Calculations on AuSr2O2I [R-3m, no. 166] with HSE06 yield a calculated band gap of 3.5 eV. Calculations on goethite (iron(III) oxyhydroxide) with r2SCAN+rVV10 yield a calculated band gap of 1.4 eV. With rev-vdW-DF2, we obtain for C4H2S4 [P1] a calculated band gap of 0.3 eV. With HSE06, we obtain for PdRb2BrF3 [Amm2, no. 38] a calculated band gap of 3.0 eV. With rev-vdW-DF2, we obtain for PtSnBr6 [P1] a calculated band gap of 0.7 eV. With HSE06, we obtain for CsAlGeSi4 [I-4m2] a calculated band gap of 0.0 eV. With r2SCAN+rVV10, we obtain for PdNa2I4 [P4/m, no. 83] a calculated band gap of 0.9 eV. With HSE06, we obtain for BaSrLaI7 [C2/m] a calculated band gap of 3.4 eV. With PBE, we obtain for HfSnP2O8 [C2, no. 5] a calculated band gap of 4.3 eV. With HSE06, we obtain for Zr3Ir3Bi2Sb [Imm2] a calculated band gap of 1.5 eV. Calculations on Li3RhIn2 [P-62m] with r²SCAN yield a calculated band gap of 0.0 eV. As measured, LaCuOTe (P4/nmm) has a band gap of 2.3 eV (ZrCuSiAs type, direct). With HSE06, we obtain for LaCuOTe (lanthanum copper oxytelluride) [P4/nmm, no. 129] a calculated band gap of 2.2 eV. With HSE06, we obtain for PbGeO4 [I41/a, no. 88] a calculated band gap of 1.2 eV. Calculations on LiH2PO4 [Pna21] with evGW0 yield a calculated band gap of 10.2 eV. With r²SCAN, we obtain for CsCl-type RhMn a calculated band gap of 0.0 eV. When In2Li2GeSe6 (Cc) is measured, the band gap is 2.3 eV. Calculations on In2Li2GeSe6 [Cc, no. 9] with G0W0 with spin-orbit coupling yield a calculated band gap of 2.7 eV. Calculations on ScTl2LiCl6 [Fm-3m, no. 225] with DD-r2SCANH with spin-orbit coupling yield a calculated band gap of 6.1 eV. Calculations on Ga12PtSc4 [Im-3m, no. 229] with r²SCAN yield a calculated band gap of 0.0 eV. Calculations on LaBO3 [Pm-3m] with HSE06 yield a calculated band gap of 3.3 eV. With HSE06, we obtain for SnGa2ZnAs4 [I-4, no. 82] a calculated band gap of 0.9 eV. Calculations on Cu4TiS4 [I-42m] with HSEsol yield a calculated band gap of 1.9 eV. Calculations on TlNaSe3 [Cmc21, no. 36] with r2SCAN+rVV10 yield a calculated band gap of 0.4 eV. In experiments on AgBiTe2 (rocksalt (B1), Fm-3m), the band gap is 0.3 eV. Calculations on AgBiTe2 (silver bismuth ditelluride) [P-3m1, no. 164] with r2SCAN+rVV10 yield a calculated band gap of 0.7 eV. Calculations on Au4Mn2La [I4/mmm, no. 139] with r²SCAN yield a calculated band gap of 0.0 eV. With r²SCAN, we obtain for RbLi2AsS4 [I-42m] a calculated band gap of 2.2 eV. Calculations on La2(CN2)3 [C2/m] with r²SCAN yield a calculated band gap of 3.2 eV. With r²SCAN, we obtain for CsNb3S6 [P-62m] a calculated band gap of 0.0 eV. Calculations on K3As [P63/mmc] with r²SCAN yield a calculated band gap of 0.5 eV. With r²SCAN, we obtain for OsWV6 [P4/mmm, no. 123] a calculated band gap of 0.0 eV. With r²SCAN, we obtain for MnRh2Si [Fm-3m, no. 225] a calculated band gap of 0.0 eV. Experiment gives Mg2CoH5 (P4/nmm) a band gap of 2.0 eV (empty Mg p-states to valence band edge, X-ray absorption and emission). Calculations on Mg2CoH5 [I4/mmm] (no spin) with r²SCAN yield a calculated band gap of 0.0 eV. With HSE06, we obtain for NbNaS6 [Cc, no. 9] a calculated band gap of 2.5 eV.